Within DFT-PBEsol, a neutral C interstitial in TiCu2Ge [P4/mmm] (32-atom cell) is found to have a DOS near E$_{F}$ (about ±0.4 eV) of 0.496 states/eV per atom.
Within rVV10, Se$_\text{Te}$[0] (site 4 of 5) in InSb$_{3}$SeTe$_{5}$ [R3m, no. 160] (40-site supercell) is found to have a DOS near E$_{F}$ (about ±0.4 eV) of 0.221 states/eV per atom.
A neutral Zn vacancy in La2NiZnO6 [C2/m] (40-atom cell) was studied in r²SCAN+rVV10, where its M$_{tot}$ per cell equals 1.995 μB and its maximum spin magnetic moment on a single atom equals 0.122 μB.
Zn$_\text{Rh}$[0] in Rh$_{4}$CuZnGa$_{2}$ [P4/mmm, no. 123] (32-site supercell) was studied in DFT-PBEsol, where its DOS near E$_{F}$ (about ±0.4 eV) equals 0.511 states/eV per atom.
V$_\text{Cr}$[0] (6-fold site) in KCr$_{3}$O$_{8}$ [P$\bar{1}$, no. 2] (36-atom supercell, elemental reference states) was studied in r²SCAN+rVV10, where its defect formation energy equals 9.17 eV.
Within DFT (LDA), V$_\text{Se}$[0] (site 1 of 6) in TaPt$_{3}$Se$_{6}$Te$_{2}$ [P3m1, no. 156] (36-site supercell) is found to have a DOS near E$_{F}$ (about ±0.4 eV) of 0.352 states/eV per atom.
Sn$_\text{Au}$[0] in Pd$_{2}$AuSn$_{4}$ [R$\bar{3}$m, no. 166] (28-site supercell) was studied in DFT-HSE06, where its DOS near E$_{F}$ (about ±0.4 eV) equals 0.299 states/eV per atom.
The (110) surface of Fe3CoPt4 [P4/mmm] (9.5 Å film) was studied in WC, where its DOS near E$_{F}$ (about ±0.2 eV) equals 1.007 states/eV per atom, its spin polarisation near the Fermi level equals -57.40 % and its maximum spin magnetic moment on a single atom equals 3.235 μB.
A two-dimensional (2D) nanosheet of NiTa$_{2}$S$_{6}$ [C2/m, no. 12] (2 monolayers) was studied in HSE06+D3(BJ) (remark: doubtful), where its calculated lowest direct bandgap equals 0.780 eV.
Within HISS, the (11-20) surface of CuGePS [R3m] (9.3 Å film) (remark: doubtful: it includes the strain energy of another functional's geometry) is found to have a surface energy of 0.72 J/m².
Within BEEF-vdW, the (110) surface of Au5Cu4Ge [P4/mmm] (6.6 Å film) (remark: doubtful) is found to have a DOS near E$_{F}$ (about ±0.2 eV) of 0.338 states/eV per atom.
Within DFT-r2SCAN, Ni$_{2}$CuAl$_{5}$ [P2, no. 3] is found to have a calculated energy band gap of 0.00 eV.
Sc$_{5}$Co$_{4}$Sn [P4/mmm, no. 123] was studied in DFT-PBEsol (remark: doubtful), where its spin polarisation near the Fermi level equals 6.92 % and its maximum spin magnetic moment on a single atom equals 0.360 μB.
Within PET-OMat-S (machine-learned potential), Mg2Ga2Al3 [C2/m] is found to have a formation energy of -0.03 eV per atom.
Cu5In [P-62m] was studied in HISS, where its DOS near E$_{F}$ (about ±0.4 eV) equals 0.219 states/eV per atom.
Within DFT-HSE06, La$_{2}$ScTe$_{2}$S$_{2}$(100) [I4/mmm, no. 139] (4.8 Å thin film) is found to have a DOS near E$_{F}$ (about ±0.2 eV) of 0.475 states/eV per atom.